Simulation summary

With HSE06 on r2SCAN+rVV10 geometries, we obtain for Mg/V co-doped zinc-blende AlN (4.17% Mg and 2.08% V, as fractions of cation sites) (stress-free, one quasi-random Al45Mg2VN48 cell) (remark: not checked against measurements) a VBM relative to wurtzite, aligned at the anions of 0.62 eV and a LUMO level relative to the wurtzite phase's LUMO, aligned at the anions of -0.06 eV.

With HSE06 on r2SCAN+rVV10 geometries, we obtain for zinc blende Al0.67Sc0.33N with Ti on 18.8% of the cation sites and compensating vacancies on 6.25% of the cation sites (stress-free, one quasi-random Al20Sc16Ti9N48 cell) (remark: not checked against measurements) a VBM relative to wurtzite, aligned at the anions of 0.17 eV and a LUMO level relative to the wurtzite phase's LUMO, aligned at the anions of -0.33 eV.

Calculations on rock salt GaN with Hf on 6.25% of the cation sites and compensating vacancies on 2.08% of the cation sites (stress-free, one quasi-random Ga44Hf3N48 cell) with HSE06 on r2SCAN+rVV10 geometries (remark: not checked against measurements) yield a VBM relative to wurtzite, aligned at the anions of -0.72 eV and a LUMO level relative to the wurtzite phase's LUMO, aligned at the anions of -1.01 eV.

With HSE06 on r2SCAN+rVV10 geometries, we obtain for zinc blende ZnO doped with 25% Mg on the cation sites (stress-free, one quasi-random Zn36Mg12O48 cell) (remark: not checked against measurements) a VBM relative to wurtzite, aligned at the anions of -0.02 eV and a LUMO level relative to the wurtzite phase's LUMO, aligned at the anions of -0.10 eV.

With HSE06 on r2SCAN+rVV10 geometries, we obtain for layered hexagonal GaN alloyed with Mg and Nb (4.17% and 2.08% of the cation sublattice, respectively), flat layers imposed (stress-free, one quasi-random Ga45Mg2NbN48 cell) (remark: not checked against measurements) a VBM relative to wurtzite, aligned at the anions of 0.52 eV and a LUMO level relative to the wurtzite phase's LUMO, aligned at the anions of 0.00 eV.

With HSE06 on r2SCAN+rVV10 geometries, we obtain for Ca/Ta co-doped zinc-blende AlN (4.17% Ca and 2.08% Ta, as fractions of cation sites) (stress-free, one quasi-random Al45Ca2TaN48 cell) (remark: not checked against measurements) a VBM relative to wurtzite, aligned at the anions of 0.56 eV and a LUMO level relative to the wurtzite phase's LUMO, aligned at the anions of -0.46 eV.

With HSE06 on r2SCAN+rVV10 geometries, we obtain for zinc blende AlN doped with 4.17% La on the cation sites (stress-free, one quasi-random Al46La2N48 cell) (remark: not checked against measurements) a VBM relative to wurtzite, aligned at the anions of 0.01 eV and a LUMO level relative to the wurtzite phase's LUMO, aligned at the anions of -0.72 eV.

Calculations on h-BN-like bulk ZnO (layers kept flat) with 50 cat.% Mg overall and alternating Mg-containing and Mg-free basal planes (stress-free, Zn24Mg24O48 cell) with HSE06 on r2SCAN+rVV10 geometries (remark: not checked against measurements) yield a VBM relative to wurtzite, aligned at the anions of 0.63 eV and a LUMO level relative to the wurtzite phase's LUMO, aligned at the anions of 0.08 eV.

Calculations on layered hexagonal (held flat) GaN with Dy on 8.33% of the cation sites (stress-free, one quasi-random Ga44Dy4N48 cell) with HSE06 on r2SCAN+rVV10 geometries (remark: not checked against measurements; 4f levels left out) yield a VBM relative to wurtzite, aligned at the anions of 0.61 eV and a LUMO level relative to the wurtzite phase's LUMO, aligned at the anions of -0.05 eV.

Calculations on Y-substituted AlN in the rocksalt structure (Y cation-site fraction 8.33%) (stress-free, one quasi-random Al44Y4N48 cell) with HSE06 on r2SCAN+rVV10 geometries (remark: not checked against measurements) yield a VBM relative to wurtzite, aligned at the anions of 0.96 eV and a LUMO level relative to the wurtzite phase's LUMO, aligned at the anions of -0.14 eV.

Calculations on layered hexagonal (held flat) GaN with Zn on 8.33% of the cation sites and O on 8.33% of the anion sites (stress-free, one quasi-random Ga44Zn4N44O4 cell) with HSE06 on r2SCAN+rVV10 geometries (remark: not checked against measurements) yield a VBM relative to wurtzite, aligned at the anions of 0.40 eV and a LUMO level relative to the wurtzite phase's LUMO, aligned at the anions of 0.01 eV.

With HSE06 on r2SCAN+rVV10 geometries, we obtain for Zn/Hf co-doped zinc-blende GaN (16.7% Zn and 16.7% Hf, as fractions of cation sites) (stress-free, one quasi-random Ga32Zn8Hf8N48 cell) (remark: not checked against measurements) a VBM relative to wurtzite, aligned at the anions of -0.36 eV and a LUMO level relative to the wurtzite phase's LUMO, aligned at the anions of -0.10 eV.

With HSE06 on r2SCAN+rVV10 geometries, we obtain for Al0.83Sc0.17N, layered hexagonal, buckling suppressed by constraint, Y dopant on 2.08% of cation sites (stress-free, one quasi-random Al39Sc8YN48 cell) (remark: not checked against measurements) a VBM relative to wurtzite, aligned at the anions of 1.33 eV and a LUMO level relative to the wurtzite phase's LUMO, aligned at the anions of -0.28 eV.

Calculations on layered hexagonal AlN alloyed with Zn and Si (8.33% and 8.33% of the cation sublattice, respectively), flat layers imposed (stress-free, one quasi-random Al40Zn4Si4N48 cell) with HSE06 on r2SCAN+rVV10 geometries (remark: not checked against measurements) yield a VBM relative to wurtzite, aligned at the anions of 0.55 eV and a LUMO level relative to the wurtzite phase's LUMO, aligned at the anions of 0.27 eV.

With HSE06 on r2SCAN+rVV10 geometries, we obtain for GaN, layered hexagonal, buckling suppressed by constraint, La dopant on 16.7% of cation sites (stress-free, one quasi-random Ga40La8N48 cell) (remark: not checked against measurements) a VBM relative to wurtzite, aligned at the anions of 0.05 eV and a LUMO level relative to the wurtzite phase's LUMO, aligned at the anions of -0.17 eV.

With HSE06 on r2SCAN+rVV10 geometries, we obtain for zinc blende GaN with Mg on 16.7% of the cation sites and Ti on 16.7% of the cation sites (stress-free, one quasi-random Ga32Mg8Ti8N48 cell) (remark: not checked against measurements) a VBM relative to wurtzite, aligned at the anions of -0.31 eV and a LUMO level relative to the wurtzite phase's LUMO, aligned at the anions of 0.04 eV.